Computed values

At the PBEsol level, a P dopant on an O site (P_O) in Sr4IrO6 [R-3c] (sublattice concentration 1/24) (remark: doubtful) shows a substitutional energy of 4.3 eV.
At the HSE06 level, an As dopant on a Si site (As_Si) in Sc4Si3 [I-43d] (sublattice concentration 1/12) shows a substitutional energy of -1.3 eV.
According to HSE06, Ti substituting for Zr (13-fold site) in Zr6RuBi2 [P31m] (1 in 18) (remark: doubtful: this method may have relaxed the cell to another structure than the given one) has a substitutional energy of 0.5 eV.
According to rev-vdW-DF2, a Sb dopant on a Bi site (Sb_Bi) in tetradymite-type Bi2Te2Se (sublattice concentration 1/14) (remark: doubtful: it includes the strain energy of another functional's geometry) has a substitutional energy of 0.3 eV.
At the r2SCAN level, Sr substituting for Ba in BaSbAs [P21/m] (1 in 8) shows a substitutional energy of 0.3 eV.
According to r²SCAN+rVV10, a Co dopant on a Zn site (Co_Zn) in Hf4ZnN3 [P63/mmc] (sublattice concentration 1/6) has a substitutional energy of 1.0 eV.
According to PBEsol, a Mn dopant on a Ru site (Mn_Ru) in Ba2LaRuO6 [P-1] (sublattice concentration 1/4) (remark: not the ground state) has a substitutional energy of -1.5 eV.
According to HSE06, a Zn dopant on a Co site (Zn_Co) in CoPt3 [I4/mmm] (sublattice concentration 1/8) (remark: doubtful: the run may have ended in a false, metastable or unconverged electronic or spin state) has a substitutional energy of -0.2 eV.
At the PBEsol level, a Cd dopant on an Al site (Cd_Al) (site 3 of 4) in GaAl2N2As [P3m1] (sublattice concentration 1/16) (remark: doubtful) shows a substitutional energy of 2.0 eV.
At the r²SCAN+rVV10 level, Li substituting for Cu in CuSiO3 [Pmma] (1 in 8) (remark: not the ground state) shows a substitutional energy of -1.8 eV.
At the HSE06 level, a Ru dopant on an Ir site (Ru_Ir) (4-fold site) in Mg2MnIr5B2 [P4/mbm] (sublattice concentration 1/20) (remark: not the ground state) shows a substitutional energy of 0.5 eV.
At the r²SCAN+rVV10 level, a Sb dopant on a Bi site (Sb_Bi) (site 3 of 3) in Bi3InS6 [Cm] (sublattice concentration 1/9) shows a substitutional energy of 0.4 eV.